Computed values

HSE06 ΔSCF on r2SCAN+rVV10 geometries gives a C atom (bonded to 2 H, O and C; one of 4 alike) of intact adsorbed Hf(OEt)4 on a-SiO2 (4.1 OH/nm²) (surface coverage 0.34 nm⁻²) (remark: not checked against measurements; one small patch, and a learned potential made the glass; the surface is metastable, as it has a lower form; at best metastable, as a reacted form is lower) a core-level C 1s binding-energy shift (relative to C bonded to 2 H, O and C in gaseous Hf(OEt)4) of -0.01 eV.
r2SCAN ΔSCF gives a substitutional C impurity at the O site next to a substitutional La impurity at the Hf site in baddeleyite-type HfO2 (charge -1, on the O site with 4 Hf at 2.14 to 2.25 Å, atom: C with 1 O at 1.58 Å, 3 Hf at 2.09 to 2.34 Å and 1 La at 2.45 Å, part of the defect) (remark: such values missed their lab check) a ΔEB(C 1s) relative to C_i (q = +4) of -9.68 eV, a C 1s BE shift due to initial-state effects, relative to the C_i defect at q = +4 of -8.49 eV and a core-hole screening contribution to the C 1s binding-energy shift with respect to the carbon interstitial with charge +4 of -1.19 eV.